First-principles data

Crystal	Space group	Theory	Result
olivine magnesium manganese orthosilicate	-	r2SCAN+U	me*[010] 0.42 mₑ; electron effective mass along a 0.43 mₑ; electron effective mass me* along the c direction 0.44 mₑ
ZnCrTeO6	P-31c	r2SCAN	ab-plane effective electron mass 10 mₑ; electron effective mass me* along the c direction 11 mₑ
rubidium aluminium molybdate (RbAlMo2O8)	P-3m1	r2SCAN	ab-plane effective electron mass 5.6 mₑ; electron effective mass me* along the c direction 6.7 mₑ
calcium tin iodide (CaSnI4)	C2/m	r2SCAN+rVV10	me*[010] 0.24 mₑ; electron mass 10° off the ab-plane normal 0.59 mₑ; me* (10° from [100]) 1.6 mₑ
Rb3GeS3	C2/m	r2SCAN+rVV10	effective electron mass at 9° to the c direction 0.62 mₑ; me*[010] 0.69 mₑ; electron effective mass m* along a direction tilted 9° from the reciprocal axis a* 1.2 mₑ
Na2Mg5(PO4)4	P-1	r2SCAN	electron effective mass m* along a direction tilted 29° from the reciprocal axis a* 0.47 mₑ; me* at 12° from [101] 0.48 mₑ; me* at 16° from the (010) plane normal 0.50 mₑ
CaSbF5	Pbcm	r2SCAN	me*[010] 0.71 mₑ; electron effective mass me* along the c direction 1.1 mₑ; electron effective mass along a 1.1 mₑ
lanthanum(III) selenite (La2(SeO3)3)	P-1	r2SCAN	me* at 9° from [111] 2.9 mₑ; me* at 15° from [10−1] 4.5 mₑ; me* at 12° from [1−10] 5.7 mₑ
indium tin telluride (In2SnTe)	I-42d	r2SCAN+rVV10	ab-plane effective electron mass 0.020 mₑ; electron effective mass me* along the c direction 0.018 mₑ
indium aluminum antimonide (In2AlSb3)	I-4m2	r2SCAN+rVV10	ab-plane effective electron mass 0.050 mₑ; electron effective mass me* along the c direction 0.066 mₑ
potassium cadmium tin chloride (K2CdSnCl6)	R3	r2SCAN+rVV10	ab-plane effective electron mass 0.50 mₑ; electron effective mass me* along the c direction 0.49 mₑ
plutonium molybdenum oxide (Pu4MoO10)	R-3m	r2SCAN	ab-plane effective electron mass 9.3 mₑ
sodium promethium thulium selenide (Na3Pm2TmSe6)	C2/m	r2SCAN+rVV10	electron effective mass along a 0.45 mₑ; me*[010] 0.45 mₑ; me* (⊥ ab) 0.65 mₑ
rubidium ruthenium oxide (Rb4RuO4)	C2/m	r2SCAN	me* (5° from [100]) 12 mₑ; me*[010] 18 mₑ
cesium magnesium palladium chloride (CsMgPdCl6)	C2	r2SCAN+rVV10	me*[010] 5.5 mₑ; me* at 2° from [101] 5.7 mₑ; me* at 13° from [10−1] 46 mₑ
Sr2Se3	C2/c	r2SCAN+rVV10	electron effective mass m* along a direction tilted 20° from the reciprocal axis a* 0.19 mₑ; effective electron mass at 20° to the c direction 4.8 mₑ; me*[010] 8.4 mₑ
C8H13F2N3O3S	P2_1	r2SCAN+rVV10	me* (2° from [100]) 2.3 mₑ; electron mass 2° off the ab-plane normal 48 mₑ
RbFeHfS3	P-1	r2SCAN	electron effective mass along a 0.61 mₑ; conduction-band effective mass at 6° to the b direction 3.0 mₑ; electron mass 6° off the ab-plane normal 18 mₑ
lithium calcium antimonide (LiCaSb)	Pnma	r2SCAN	me*[010] 0.29 mₑ; electron effective mass me* along the c direction 0.65 mₑ; electron effective mass along a 1.1 mₑ
KFe(CO3)2	R-3	r2SCAN+U	ab-plane effective electron mass 5.4 mₑ
Mg2SnTa2O8	C2/c	r2SCAN	electron mass 31° off the ab-plane normal 7.5 mₑ; me* at 17° from [10−1] 8.5 mₑ; me*[010] 11 mₑ
Mn3(P2O7)2	P1	r2SCAN+U	me*[010] 3.9 mₑ
CsPHSe3	C2/m	r2SCAN+rVV10	me*[010] 0.29 mₑ; me* (4° from [100]) 0.33 mₑ; electron mass 4° off the ab-plane normal 6.7 mₑ
T1-phase sodium metaniobate	-	r2SCAN	electron effective mass me* along the c direction 0.34 mₑ; me*[010] 0.35 mₑ; electron effective mass along a 6.0 mₑ
radium yttrium vanadium oxide (Ra2YV3O8)	Cmmm	r2SCAN+U	electron effective mass along a 0.67 mₑ; me*[010] 0.89 mₑ; electron effective mass me* along the c direction 2.1 mₑ
Cs3AcU2Se6	C2/m	r2SCAN+rVV10	me* (8° from [100]) 0.36 mₑ; me*[010] 0.37 mₑ; electron mass 8° off the ab-plane normal 0.61 mₑ
strontium silver arsenide (SrAgAs)	P6_3/mmc	r2SCAN	ab-plane effective electron mass 0.020 mₑ; electron effective mass me* along the c direction 0.27 mₑ
lithium thallium chloride (Li3TlCl6)	R3	r2SCAN	ab-plane effective electron mass 1.6 mₑ; electron effective mass me* along the c direction 1.3 mₑ
SrZnPdF6	P312	r2SCAN	ab-plane effective electron mass 21 mₑ; electron effective mass me* along the c direction 16 mₑ
Pb(HF2)2	Fddd	r2SCAN	electron effective mass along a 1.0 mₑ; electron effective mass me* along the c direction 1.2 mₑ; me*[010] 4.5 mₑ
Hg2PuCl8	P-1	r2SCAN+rVV10	electron effective mass m* along a direction tilted 8° from the reciprocal axis a* 10 mₑ; conduction-band effective mass at 7° to the b direction 32 mₑ; effective electron mass at 5° to the c direction 48 mₑ
NaHgCrCl6	P-31c	r2SCAN+U+rVV10	ab-plane effective electron mass 17 mₑ; electron effective mass me* along the c direction 10 mₑ